Q: What does MACE-MPA-0 (machine-learned potential) give for CaMg3B16 (space group Pm)?
A: The average volume per atom is 9.1 Å^3/atom.

Q: What does PBEsol give for LuCuO3 (space group Pnma)?
A: The average volume per atom is 10.7 Å^3/atom.

Task: estimate the r²SCAN result for δ-Ni2Al3.
Answer: average volume per atom 13.5 Å^3/atom

Q: What does HSE06 give for BaCaAsP (space group P3m1)?
A: The average volume per atom is 30.2 Å^3/atom.